Simulation summary

With HISS, we obtain for O-site vacancy in a low-density amorphous InGaZnO<sub>4</sub> model (5.53 g/cm³) (S6 (168-atom structural model)) (remark: a learned potential made the glass; not checked against measurements) a long-range diffusion barrier relative to the most stable site, q = +2 of 1.74 eV. Calculations on an O atom (bonded to 1 In and 2 Ga; 3.94 Å from the defect) at an O vacancy holding one H (charge +1; as H on metal; the missing O was bonded to 4 Ga; nearest metals Ga at 1.8 Å, Ga at 2.0 Å, Ga at 2.2 Å, Ga at 2.2 Å and Ga at 3.3 Å) in non-crystalline In-Ga oxide of metal composition In:Ga = 1:2 with HSE06 on r²SCAN geometries (remark: such values missed their lab check; a learned potential made the glass) yield a ¹⁷O QCC (C_Q) of 5.31 MHz. With ωB97X-D3(BJ), we obtain for an intermediate formed when TiBr<sub>4</sub> undergoes gas-phase ligand exchange with AlH(CH<sub>3</sub>)<sub>2</sub> to yield TiHBr<sub>3</sub> and Al(CH<sub>3</sub>)<sub>2</sub>Br (singlet spin state, old bonds retained alongside the new) a r(Ti–Br) of the scissile bond of 2.50 angstrom, a Mayer bond order for the titanium–bromine bond that undergoes cleavage in the reaction of 0.77, a r(Al–H) of the scissile bond of 1.68 angstrom, a Mayer bond order for the aluminum–hydrogen bond that undergoes cleavage in the reaction of 0.41, a Ti-H bond distance (bond that forms during the reaction) of 1.81 angstrom and a Mayer bond order of the Ti–H bond formed in the reaction of 0.51. With RPBE//r²SCAN+rVV10, we obtain for the etch step (*Si)SiCl3 + HCl(g) → *SiH + SiCl4(g) (HCl breaking the last Si-Si back bond; once the site has reacted with 2 HCl) on (2×1) Si(100) with H on every dimer atom, one each (1.18 nm² supercell) (remark: not checked against measurements; other bonds change too) a reaction energy ΔE = E(separated products) − E(separated reactants) of -1.73 eV and a reaction energy before product desorption, relative to the separated reactants of 0.18 eV. With r²SCAN+rVV10//rev-vdW-DF2, we obtain for the reaction Mo(N(CH3)2)4* → Mo(CH3NCH2)(N(CH3)2)3* + H* on Mo(110) precovered with 3.4 N(CH3)2 per nm² (supercell area of 1.75 nm²) (remark: the same calculation in rev-vdW-DF2 missed its lab check on clean surfaces' barriers; the barrier may be too low, as DFT didn't follow the whole path) an activation energy (E<sub>a</sub>) relative to the adsorbed reactant state of 0.27 eV, an apparent activation energy relative to the gas-phase reactant of -1.00 eV and a change in transition-state energy from the clean surface, with both energies relative to the gas of 2.96 eV. With G₀W₀@r²SCAN + r²SCAN relaxation energies, we obtain for B incorporated on the Ga sublattice in alpha-Ga<sub>2</sub>O<sub>3</sub> (remark: an unsure finite-size correction; the carriers may be the host's own; a charge may not be stable; the host's gap may be too narrow; the carriers probably lie mostly on the host's atoms; not converged with the cell's size; not checked against measurements) an E(4+/3+) - E<sub>VBM</sub> of 0.52 eV. With ωB97M-V/SMD//B3LYP-D4 with no outer waters, we obtain for the [Ga(H<sub>2</sub>PO<sub>4</sub>)<sub>2</sub>(H<sub>2</sub>O)<sub>4</sub>]⁺ cation in water (octahedral, singlet, ligand bound by 2 phosphoryl O, protonated at phosphoryl O ×4; ligand, in any protonation state: phosphate) a lowest Wiberg bond order from Ga to the ligand's phosphoryl O of 0.48, a highest Wiberg bond order from Ga to the ligand's phosphoryl O of 0.49, a min. Ga–O(aqua) Wiberg bond order (WBO) of 0.37 and a highest WBI among the Ga–H2O bonds of 0.39. With r2SCAN, we obtain for CdTe [F-43m] (in shear on (111) along [11-2], other stresses relaxed) a Cauchy shear stress τ under 42% shear deformation of 1.95 GPa, a Cauchy shear stress τ under 45.5% shear deformation of 2.02 GPa, a Cauchy shear stress τ under 49% shear deformation of 2.08 GPa, a Cauchy shear stress τ under 51.3% shear deformation of 2.07 GPa, a Cauchy shear stress τ under 52.5% shear deformation of 2.08 GPa and a Cauchy shear stress τ under 54.2% shear deformation of 2.05 GPa. Calculations on AlN [P63mc] (wurtzite structure, under a constant hydrostatic tension of 2 GPa, in shear on (0001) along [1-100], other stresses relaxed, stress and strain counted from the hydrostatic state) with r2SCAN yield a Cauchy shear stress τ under 21% shear deformation of 20.0 GPa, a Cauchy shear stress τ under 24.5% shear deformation of 21.5 GPa, a Cauchy shear stress τ under 28% shear deformation of 22.3 GPa, a Cauchy shear stress τ under 29.6% shear deformation of 22.4 GPa, a Cauchy shear stress τ under 31.5% shear deformation of 22.3 GPa and a Cauchy shear stress τ under 35% shear deformation of 19.8 GPa. With HSE06-D3//r²SCAN+rVV10, we obtain for acetylacetone (enol) adsorbed on bare anatase TiO2(101) (adsorbed without dissociation, 0.86/nm²) an E<sub>ad</sub> (negative values indicate attraction to the surface) of -1.33 eV. With r²SCAN+rVV10//rev-vdW-DF2, we obtain for adsorbed SiCl<sub>2</sub>F<sub>2</sub> on Si-terminated Mo<sub>5</sub>Si<sub>3</sub>(110) (remark: the same calculation in rev-vdW-DF2 missed its lab check on binding energies) a harmonic-oscillator adsorption free energy at 10 Pa, 200 °C of 0.83 eV, a harmonic-oscillator adsorption free energy at 10 Pa, 300 °C of 1.07 eV and a harmonic-oscillator adsorption free energy at 10 Pa, 400 °C of 1.30 eV. Calculations on gaseous MoO2F2 (name: difluorodioxomolybdenum) with binary-encounter-Bethe (BEB) theory on Hartree-Fock orbitals with an ωB97M-V threshold (remark: not checked against measurements; Hartree-Fock's electronic state may differ from DFT's) yield a σ<sub>ion</sub> (total, electron impact, 15 eV) of 0.129 Å², a σ<sub>ion</sub> (total, electron impact, 20 eV) of 0.938 Å², a σ<sub>ion</sub> (total, electron impact, 30 eV) of 3.28 Å², a σ<sub>ion</sub> (total, electron impact, 50 eV) of 5.83 Å², a σ<sub>ion</sub> (total, electron impact, 70 eV) of 6.94 Å² and a σ<sub>ion</sub> (total, electron impact, 100 eV) of 7.49 Å². With r2SCAN, we obtain for an O atom (bonded to 3 Ga; 3.02 Å from the defect) at an O vacancy (charge 0; the missing O was bonded to 3 Ga; nearest metals Ga at 1.5 Å, Ga at 1.6 Å, Ga at 2.2 Å, Ga at 3.4 Å and Ga at 3.7 Å) in amorphous Ga-Zn oxide (Ga:Zn = 5:1) (remark: not checked against measurements; a learned potential made the glass; with the core hole its sign may differ) an initial-state chemical shift of the O 1s binding energy from its mean in the defect-free film of 0.39 eV and an O 1s binding energy shift without final-state effects, relative to the same atom in the absence of the defect of -0.20 eV. Calculations on the gas-phase reaction MgCl(NHtBu) → MgCl + NHtBu with r²SCAN-D4//PBE0-D3(BJ) (remark: not checked against measurements) yield a bond dissociation enthalpy at 298 K of 297.6 kJ mol⁻¹. Calculations on C15 MgCu<sub>2</sub> with RPBE + Boltzmann transport (remark: the same calculation in r2SCAN missed its lab check) yield an electron-phonon resistivity ρ<sub>e</sub>-ph at T = 295 K of 4.56 μΩ cm, an electron-phonon resistivity ρ<sub>e</sub>-ph at T = 373 K of 5.95 μΩ cm and an electron-phonon resistivity ρ<sub>e</sub>-ph at T = 673 K of 11.4 μΩ cm. With r2SCAN, we obtain for polar orthorhombic ZrO<sub>2</sub> with Ce substituting for 25% of the cations (σ = 0, Zr<sub>24</sub>Ce<sub>8</sub>O<sub>64</sub> SQS (one configuration), monodomain, direction 1 = longest axis, direction 3 = +P defined from the fluorite structure) (remark: not checked against measurements; the polar phase is strongly distorted; functionals disagree widely) a d33 of -1.1 pm/V and a thin-film piezoelectric coefficient d33,f along c, substrate-clamped of -2.02 pm/V. With RPBE//rev-vdW-DF2, we obtain for the IrSi(011) surface step from Si<sub>3</sub>H<sub>8</sub>* + Cl* to SiH<sub>3</sub>SiH<sub>2</sub>SiH<sub>2</sub>* + HCl* (terminating layer Si, crystal axes b < a < c) (remark: only an estimate, as no saddle converged; further bonds break past the saddle) a ΔE‡ from the separately adsorbed reactants of 0.57 eV. With scalar-relativistic r²SCAN, we obtain for an isolated system of one neutral chromium atom and one neutral rhodium atom (lowest electronic state found, unrestricted calculation) a spin-squared expectation value ⟨S²⟩ at 0.25 Å of 0.75, a spin-squared expectation value ⟨S²⟩ at 0.3 Å of 0.76, a spin-squared expectation value ⟨S²⟩ at 0.35 Å of 0.76, a spin-squared expectation value ⟨S²⟩ at 0.4 Å of 0.76, a spin-squared expectation value ⟨S²⟩ at 0.45 Å of 0.75 and a spin-squared expectation value ⟨S²⟩ at 0.5 Å of 0.75. Calculations on adsorbed cyclo-CH<sub>2</sub>CH<sub>2</sub>CH<sub>2</sub>CHCH on the (111) surface of rhodium with rev-vdW-DF2 yield a change in zero-point energy upon adsorption of -0.02 eV, an adsorbate net charge from Bader charge analysis of 0.00 e, a ΔΦ<sub>ads</sub> at an area of 1.01 nm² per adsorbate of -0.93 eV and a highest harmonic wavenumber of the adsorbate of 3010 cm⁻¹. Calculations on the aqueous cleavage of the Si-O bond of Si(OH)3-OSi(OH)F2 (a cluster model of SiO2) by HF with H3O⁺ (3 further explicit waters, etchant at 1 mol/L, its parts already together, associative path) with ωB97M-V/C-PCM//B3LYP-D4 (remark: this method missed its lab check) yield a Gibbs free energy of association of the separated reactants into the reactant complex at 25 °C of 38.2 kJ mol⁻¹, a ΔG‡(TS1) relative to separated reactants (Si–F formation + 2 H transfers, 25 °C) of 70.0 kJ mol⁻¹, a G<sub>rel</sub> of the 1st intermediate (adduct, T = 25 °C, referenced to separated reactants) of 15.8 kJ mol⁻¹, a Gibbs free energy change from the separated reactants to the second intermediate, an adduct, at 25 °C of 32.4 kJ mol⁻¹, a free energy of the third transition state (Si-O bond breaking with hydrogen transfer) with respect to the isolated reactants at 25 °C of 32.4 kJ mol⁻¹ and a relative Gibbs energy of the post-reaction complex (25 °C, separated reactants as zero) of 7.0 kJ mol⁻¹. With HSE06 on r²SCAN geometries, we obtain for an O atom (bonded to 2 Ga and 1 Zn; 3.21 Å from the defect) at interstitial H (charge -1; as H on metal; nearest metals Zn at 1.6 Å, In at 1.9 Å, Ga at 2.8 Å, In at 2.9 Å and In at 2.9 Å) in amorphous In-Ga-Zn-O (In:Ga:Zn = 1:2:1) (remark: such values missed their lab check; a learned potential made the glass; usually not the lowest form at this charge) a ¹⁷O QCC (C_Q) of 5.26 MHz. With DD-RSH-CAM, we obtain for interstitial K in HfO2 [Pca21] (remark: the carriers may be the host's own; a lower state may be missing; a further charge may be stable; this method missed its lab check) a highest stable charge state of 1 e and a lowest charge state that is stable of 0.00 e. Calculations on F occupying the oxygen site in amorphous 2:1:2 In-Ga-Zn oxide (charge +1, as a fluoride ion, with F bonded to In at 2.15 Å, Zn at 2.22 Å, In at 2.39 Å) with r2SCAN (remark: a learned potential made the glass) yield a highest defect-mode frequency in the harmonic, fixed-host approximation of 348 cm⁻¹ and a Bader effective charge of that F of -0.80 e. Calculations on the aqueous reaction HCl + Sc(OH)2(OSc(OH)2(H2O))(H2O) → ScCl(OH)2(H2O) + Sc(OH)3(H2O) (undissociated molecules at 1 mol/L in pure water, no explicit solvent) with LC-ωPBE-D3(BJ)/SMD//B3LYP-D4 (remark: checked against only a few measurements) yield a free energy of reaction ΔG<sub>r</sub> (T = 25 °C) of -29.6 kJ mol⁻¹.